Calculated properties

| Formula | System | Theory | Remark | Co 2p3/2 binding energy (referenced to the Fermi level, calibrated to one measured line) [eV] |
|---|---|---|---|---|
| Co(0001) (clean surface) | surface Co atom (bonded to 9 Co, and to Mo of the adsorbate; 0.1 Å below the adsorbate-free surface's top heavy atom) beside reacted MoOCl4 (split into Cl2MoO (on Co) and 2 × Cl (on Co)), coverage 1.19 per nm² | RPBE ΔSCF on r2SCAN+rVV10 geometries | its lab check passed, but had no case like this; its calibration, in a metal, may not carry over; other products may be lower; about the mean of a spin-split line | 778.62 |
| clean CoSi2(111) surface with Si–Co–Si trilayer termination | surface Co atom (bonded to 7 Si, and to Ga of the adsorbate; 0.6 Å below the adsorbate-free surface's top heavy atom) beside reacted GaEt3 (split into C4H10Ga (on Co and Si) and C2H5 (on Si)), coverage 0.91 per nm² | RPBE ΔSCF on r2SCAN+rVV10 geometries | its lab check passed, but had no case like this; its calibration, in a metal, may not carry over; other products may be lower | 778.38 |